Computed values

1. decomposition of surface-bound Ru(cyclo-CCHCHCHCH)(C₂H₅)(CO)₂ to adsorbed Ru(C₂H₅)(CO)₂ and adsorbed cyclo-CCHCHCHCH on ruthenium (0001): harmonic transition-state theory on rev-vdW-DF2 (remark: this method missed its lab check on barriers) log10 of the backward rate constant in s⁻¹ (300 °C, per site at unit coverages) 7.7
2. copper dialuminide (CuAl₂) (I4/mcm), H atoms randomly occupying interstitial sites, 6.2 defects per 100 lattice sites: PBEsol root-mean-square displacement of the atoms from their lattice sites 0.12 Å, largest principal strain against the perfect crystal at equal volume (in any cell, uncertain by up to 2 points) 1.8 %, mean number of Al neighbors of an interstitial 2
3. gaseous CuCl(vtms), name: chloro(vinyltrimethylsilane)copper: ωB97M-V//ωB97X-D3(BJ) Cl 3p share of the orbital emptied by vertical ionization 56 %, Cu 3d share of the orbital emptied by vertical ionization 41 %, root-mean-square radius of the orbital emptied by vertical ionization 1.6 Å
4. gas-phase dissociative electron attachment e⁻ + Ta(NEt)I3 → TaI3⁻ + NEt: B2GP-PLYP-D3(BJ)//ωB97X-D3(BJ) (remark: not checked against measurements; the double hybrid and the other functionals disagree) thermochemical threshold energy at 0 K 4.95 eV
5. antiferrodistortive strontium titanate, substitutional yttrium impurity at the titanium site, charge -1, atom: Ti with 6 O at 1.85 to 2.01 Å, 3.9 Å from the defect: PBEsol ΔSCF on r2SCAN geometries (remark: such values missed their lab check, which had only other elements) core-level Ti 2p binding-energy shift (relative to the perfect crystal) -0.06 eV
6. amorphous indium gallium zinc oxide with an atomic ratio of In:Ga:Zn = 2:2:1, O atom (bonded to 1 Ga and 3 Zn at 1.84 to 2.03 Å), pristine, quenched model 4: LAK on r2SCAN geometries (remark: such values missed their lab check; a learned potential made the glass) quadrupole coupling C_Q of ¹⁷O -2.26 MHz
7. the reaction Mo(NH)F3* → MoNF3* + H* on Mo/N-terminated β-Mo2N(001): harmonic transition-state theory on rev-vdW-DF2 (remark: this method missed its lab check on barriers) log10 of the forward rate constant in s⁻¹ (200 °C) 3.0, log10 of the forward rate constant in s⁻¹ (300 °C) 4.7, log10 of the forward rate constant in s⁻¹ (400 °C) 6.0, log10 of the backward rate constant in s⁻¹ (300 °C, per site at unit coverages) 3.6
8. InGaZnO₄ (amorphous), O atom (neighbours Ga at 1.82 Å (which has 5 O), Zn at 1.94 Å (4 O), In at 2.09 Å (5 O); 2.69 Å from the defect) at an O vacancy holding one H (charge -1; as H on metal; the missing O was bonded to 2 In and 2 Zn; nearest metals Zn at 1.6 Å, Zn at 2.2 Å, In at 2.3 Å, In at 2.6 Å and Zn at 3.1 Å): LAK ΔSCF on r2SCAN geometries (remark: not checked against measurements; a learned potential made the glass; it may ionize in a larger cell; metals trap two of the electrons, and in HSE06 such forms are almost never as stable as charge +1; includes a lasting rearrangement of the glass; without the cell's charged background, about 0.2 eV higher per unit of positive charge) core-level O 1s binding-energy shift (relative to its element's mean in the defect-free film) -0.53 eV
9. tungsten disilicide (WSi₂) (I4/mmm), diffusion of interstitial nickel: r²SCAN magnetic moment of Ni (at the transition state) 0.0 μB, relaxation volume (at the transition state) 19.3 Å³, shortest Ni-Si distance (at the transition state) 2.01 Å, shortest Ni-W distance (at the transition state) 2.33 Å
10. gas-phase reaction SiCp(OMe)3 → SiCp(OMe)2 + OMe: a collision-limit estimate on ωB97M(2)//PBE0-D3(BJ) (remark: not checked against measurements) log10 of an upper bound on the high-pressure rate constant in s⁻¹ (200 °C) -36.8, log10 of an upper bound on the high-pressure rate constant in s⁻¹ (300 °C) -27.0, log10 of an upper bound on the high-pressure rate constant in s⁻¹ (400 °C) -20.0
11. a free-standing (001) film of 7 cation layers cut from α-PbO2-type (Pbcn) SnO2, indexed on a 4.7 × 5.7 × 5.2 Å cell, bare: r2SCAN+rVV10 (remark: not checked against measurements) spacing between cation layers 1 and 2 (counted from the surface, mean of both faces) 2.604 Å, spacing between cation layers 2 and 3 (counted from the surface, mean of both faces) 2.623 Å, spacing between cation layers 3 and 4 (counted from the surface, mean of both faces) 2.611 Å
12. low quartz (silica), substitutional arsenic impurity at the silicon site, charge 0, spin 1/2, about C2 symmetry, nucleus: As with 4 O at 1.74 to 1.82 Å, part of the defect and with the most spin: HSE06 (remark: this charge is never the stable one; the isotropic part lacks core polarization; in a test radical the isotropic part was over 25% off the all-electron value) isotropic ⁷⁵As hyperfine coupling a 4088 MHz, axial ⁷⁵As hyperfine coupling b (A∥ = a + 2b) 86.7 MHz
13. amorphous In-Ga-Zn oxide (In:Ga:Zn = 5:1:6), Zn atom (neighbours O at 1.93, 1.94 and 2.05 Å; H at 1.66 Å; nearest metal Zn at 2.92 Å; 1.66 Å from the defect) at interstitial H (charge -1; as H on metal; nearest metals Zn at 1.7 Å, In at 2.0 Å, In at 2.6 Å, Zn at 3.0 Å and Ga at 3.1 Å): r2SCAN ΔSCF (remark: not checked against measurements; a learned potential made the glass; usually not the lowest form at this charge; without the cell's charged background, about 0.2 eV higher per unit of positive charge) core-level Zn 2p binding-energy shift (relative to its element's mean in the defect-free film) 0.18 eV
14. Cu at a Sc site of the [1-10] Σ3 (112) symmetric tilt grain boundary in ordered L1_2 Al₃Sc, Γ = 1/1.64 atoms/nm²: RPBE (remark: not checked against measurements; the solute relaxes over 1 Å off that site) segregation energy from a substitutional site in bulk Al3Sc (negative if bound) (most stable site) -1.25 eV
15. one Pt atom on free-standing pristine monolayer 1T-PtSe2: HSE06+rVV10 on r2SCAN+rVV10 geometries (remark: not checked against measurements) barrier to pass through the sheet from where it lands 1.68 eV
16. gaseous GeBr: PBE0-D3(BJ) Ge-Br distance (centre to ligand) 2.321 Å, intrinsic atomic orbital charge on the central Ge 0.22 e, Bader charge on the central Ge 0.50 e
17. gas-phase ligand exchange between Ta(CH₃)₃Cl₂ and SiH₂Cl₂ to form Ta(CH₃)₂Cl₃ and SiH₂ClCH₃: transition-state theory with Eckart tunneling on r2SCAN-D4//ωB97X-D3(BJ) (remark: not checked against measurements) log10 of the rate constant in cm³ molecule⁻¹ s⁻¹ (100 °C, high-pressure limit) -35.7, log10 of the rate constant in cm³ molecule⁻¹ s⁻¹ (200 °C, high-pressure limit) -31.4, log10 of the rate constant in cm³ molecule⁻¹ s⁻¹ (300 °C, high-pressure limit) -28.6, log10 of the rate constant in cm³ molecule⁻¹ s⁻¹ (400 °C, high-pressure limit) -26.5
18. hydrogen interstitial near the heterointerface of an amorphous Al₂O₃ film on amorphous SiO₂, z = 0.3 Å into a-SiO₂ (z = 0 at interface 2), nearest bonded atoms 1 O at q = +1 and 1 Al at q = -1, εF = ε_VBM of a-Al₂O₃, μ set by molecular H₂: HSE06 (remark: one site in one model; a lower state of another sort isn't counted; the H stays a proton, with its electrons on the stack's own atoms; not checked against measurements) formation energy (charge 0) 2.32 eV
19. near-interface Si vacancy in SiO₂/Si(110), 1.0 Å deep in the Si from interface 1, site with 1 O and 3 Si bonds: TASK (remark: one site in one model; one charge is only metastable; includes a wider rearrangement of the stack; the same calculation in HSE06 missed its lab check) transition level above valence band of Si (-1/-2) 1.47 eV
20. (100) silicon substrate, originally bare with buckled dimers in a p(2×2) pattern, that has taken up 5.1 × 10¹⁴ HBr/cm², recoil ejection of Br from the surface, single recoil event of 5.062 eV, outermost Br knocked outward at 0° to the surface normal, 1 Br-Si bond to the substrate, 1.18 nm² supercell at 0 K: r2SCAN molecular dynamics rise of the Br (at 16.19 fs) 0.54 Å, rise of the Br (at 33.79 fs) 1.06 Å, rise of the Br (at 53.59 fs) 1.54 Å, rise of the Br (at 79.99 fs) 2.04 Å, rise of the Br (at 112.99 fs) 2.52 Å
21. second intermediate species in hydrolytic Si–N bond scission aided by H₂SO₄ in Si(NH₂)₂F-NHSiH₃ (a molecular model of silicon nitride) in aqueous medium, 3 further explicit waters, etchant at 1 mol/L, its parts already together, associative path; at this point: adduct: ωB97M-V/SMD//B3LYP-D4 Si-N Wiberg bond order (bond to the leaving group) 0.87, intrinsic atomic orbital charge on the central Si 1.84 e, intrinsic atomic orbital charge on the leaving N -1.17 e, Si-O Wiberg bond order (new bond) 0.51
22. molybdenum (Mo) (Im-3m), pair of substitutional aluminum (replacing molybdenum) and interstitial oxygen atoms, 108-site cell, d_pair = 3.34 Å, 2 host neighbors in common, CN(O–Mo) = 4: r²SCAN (remark: not checked against measurements; the interaction reaches far, so further shells and periodic images may matter) binding energy (positive if they attract) 0.135 eV
23. 2H-molybdenum disulfide, substitutional carbon impurity at the sulfur site paired with a substitutional carbon impurity at the sulfur site, 2H polytype, at the measured lattice, charge 0, atom: S with 3 Mo at 2.40 to 2.41 Å, 3.2 Å from the defect: HSE06 ΔSCF on r2SCAN geometries (remark: such values missed their lab check, which had only other elements) core-level S 2p binding-energy shift (relative to the perfect crystal) -0.18 eV
24. gas-phase ion-pair formation e⁻ + MoCpMe → MoCp⁺ + CH3⁻ + e⁻: ωB97M-V//ωB97X-D3(BJ) (remark: not checked against measurements) thermochemical threshold energy at 0 K 8.73 eV
25. elementary step HCl* + O* → OH* + Cl* on CoSi(100) with mixed Co/Si termination: r2SCAN+rVV10//rev-vdW-DF2 (remark: not checked against measurements; the energy of spin polarization is rev-vdW-DF2's; the slab's lower magnetic state isn't used) reaction energy (each species adsorbed separately) -1.24 eV
26. 4H-SiC (P63mc), B on Si's site next to interstitial C, 4H polytype, charge -1, Cs symmetry, local vibrational mode: the 3rd highest of 3, mostly of atoms other than the defect's C and B, in a phonon gap: r²SCAN (remark: its lab check passed, but had no case like this) harmonic wavenumber 696 cm-1
27. a free-standing (101) film of 6 cation layers cut from tetragonal (P42/nmc) HfO2, indexed on a 3.6 × 3.6 × 5.2 Å cell, bare, doped with 2 Lu for Hf and 1 O vacancy per 45 Å² cell, dopants in the middle layers: r2SCAN+rVV10 (remark: not checked against measurements; includes the doped film's leaving its phase) mean effective coordination number of Lu 6.75, mean bond length of Lu 2.219 Å, mean Bader charge of Lu 2.13 e, shortest distance from Lu to Lu 4.99 Å, shortest distance from Lu to O vacancy 2.21 Å, mean change in the bond vectors far from the dopants 0.53 Å
28. amorphous In-Ga-Zn oxide (In:Ga:Zn = 5:1:3), O atom (bonded to 2 In and 2 Zn; 3.79 Å from the defect) at an O vacancy (charge +2; the missing O was bonded to 1 Ga and 2 Zn; nearest metals Zn at 2.4 Å, Ga at 2.5 Å, Zn at 2.7 Å, Zn at 3.0 Å and Zn at 3.4 Å): r²SCAN (remark: not checked against measurements; a learned potential made the glass; includes a lasting rearrangement of the glass; without the cell's charged background, about 0.2 eV higher per unit of positive charge; with the core hole its sign may differ) initial-state O 1s binding-energy shift (relative to its element's mean in the defect-free film) -0.17 eV, initial-state O 1s binding-energy shift (relative to the same atom without the defect) 0.03 eV
29. Zr(NMe2)4 adsorbed on hydroxylated monoclinic HfO2(-111), with 2.3 terminal OH, 2.3 bridging OH and 2.3 H2O per nm², coverage 0.76 per nm², reacted: ZrC8H26N4 (with H2 from the surface, on O): HSE06-D3//r2SCAN+rVV10 (remark: not checked against measurements; other products may be lower) reactive adsorption energy from the gas (negative if exothermic) -2.23 eV
30. SiH₃N(CH₃)₂ adsorbed on the W(110) surface: detailed balance with unit sticking on rev-vdW-DF2 (remark: this method missed its lab check on binding energies) log10 of the desorption rate constant in s⁻¹ (200 °C) -15.5, log10 of the desorption rate constant in s⁻¹ (300 °C) -9.5, log10 of the desorption rate constant in s⁻¹ (400 °C) -5.3
31. InAs (F-43m) with Ge replacing 3.12% of the As atoms (5.6×10²⁰ cm⁻³), ordered neutral dopants, r2SCAN+rVV10 lattice parameters of the pristine host, spin-orbit coupling neglected: TASK on r2SCAN geometries (remark: not checked against measurements) Fermi level below the valence band edge (undoped host with as many holes in rigid bands) 0.188 eV, density of states at the Fermi level (undoped host with as many holes in rigid bands) 4.5e+21 per eV per cm³
32. reaction cyclo[CH2CHCHCHCHCH]* → C6H6* + H* on N/Ti-terminated TiN(100): rev-vdW-DF2 (remark: not checked against measurements) reaction energy (each species adsorbed separately) 0.23 eV